formula; symmetry; system; functional; remark; result
(111)-oriented Y₂CdS₄ thiospinel surface; -; a half layer of Y termination above Cd, from the bulk band edges; HSE06; -; electron affinity (EA) 3.21 eV
(110)-oriented BiCu₂O₄ surface; I4₁/a; O termination above Bi, from the bulk band edges; r²SCAN; -; electron affinity (EA) 5.25 eV
HfZr₃O₈; I-42m; O monovacancy, Wyckoff position 8i (0.25, 0.25, 0.1); r2SCAN with HSE06 band edges; further charges may be stable; PL FWHM (300 K, hole capture, initial charge 0) 0.63 eV
GaN; -; Cd–vacancy defect pair (Cd_Ga–V_Ga); HSE06; "Cd_Ga–v_Ga(-4) may not be converged; Cd_Ga–v_Ga can rearrange into a lower defect"; binding energy of the complex for (Cd_Ga–V_Ga)⁴⁻ formed from Cd_Ga¹⁻ + V_Ga³⁻ (energy released on pairing) -1.37 eV
(010)-oriented La₂SnS₅ surface; Pbam; a half layer of SnS termination above S, from the bulk band edges; r²SCAN; -; valence band maximum below the vacuum level 5.16 eV
Zn₂SeS; R3m; Se monovacancy, Δμ at the growth limit of lowest defect ΔHf; r2SCAN with HSE06 band edges; -; "formation energy in the +2 charge state with the Fermi level at the valence band maximum -0.42 eV; formation energy in the +1 charge state with the Fermi level at the valence band maximum 1.25 eV; formation energy in the -1 charge state with the Fermi level at the valence band maximum 4.54 eV; formation energy in the -2 charge state with the Fermi level at the valence band maximum 6.81 eV"
(001)-oriented Ba₃Al₄O₉ surface; P-1; AlO termination above 2 O; r²SCAN; -; "O surface-atom displacement along the outward normal, referenced to the slab center -0.08 angstrom; Al surface-atom displacement along the outward normal, referenced to the slab center -0.31 angstrom"
CuAl2-type FeGe₂; -; neutral Fe monovacancy, under iron-rich conditions; r²SCAN; -; defect formation energy 1.16 eV
Sm2CoScO6; P21/c; Co vacancy; HSE06; 4f levels left out; "(3−/2−) CTL above the VBM 1.00 eV; (3−/2−) CTL below the CBM 3.30 eV"
B-Ta2O5; C2/c; Re on Ta's site; r2SCAN with HSE06 band edges; -; "unpaired-electron count n_unp at a net charge of +2 0.00; unpaired-electron count n_unp at a net charge of +1 1; unpaired-electron count n_unp at a net charge of 0 2; unpaired-electron count n_unp at a net charge of -1 3; unpaired-electron count n_unp at a net charge of -2 2; unpaired-electron count n_unp at a net charge of -3 1"
MgZnSe2; Pmc21; Mg vacancy, in the growth that favours it most; r2SCAN+rVV10 with HSE06 band edges; -; ΔHf (EF = E_VBM + Eg/2) 1.50 eV
(111)-oriented Ba₅Mo₂N₇ surface; P-1; Ba termination above Ba, N, N, N, 2 Ba, BaN, N, N and Mo, from the bulk band edges; HSE06; The ionisation energy lies outside the usual range, so it may be wrong; valence band maximum below the vacuum level 1.59 eV
IrPS; P213; S vacancy, in the growth that favours it most; r2SCAN with HSE06 band edges; -; "formation energy in the +2 charge state with the Fermi level at the valence band maximum 1.19 eV; formation energy in the +1 charge state with the Fermi level at the valence band maximum 2.00 eV; formation energy in the 0 charge state with the Fermi level at the valence band maximum 2.96 eV; formation energy in the -1 charge state with the Fermi level at the valence band maximum 5.05 eV; formation energy in the -2 charge state with the Fermi level at the valence band maximum 7.55 eV"
(110)-oriented CuMg₂InS₄ surface; I-42m; S termination above 2 Mg, from the bulk band edges; HSE06; -; valence band maximum below the vacuum level 6.14 eV
YBi(PO4)2; I-4m2; interstitial Y, in the growth that favours it most; r2SCAN with HSE06 band edges; -; ΔHf (EF = E_VBM + Eg/2) 6.82 eV
BaSrCu₂Se₂F₂; P4mm; Tm at the Sr position, Δμ at the growth limit of lowest defect ΔHf; r2SCAN with HSE06 band edges; -; formation energy in the +1 charge state with the Fermi level at the valence band maximum 0.72 eV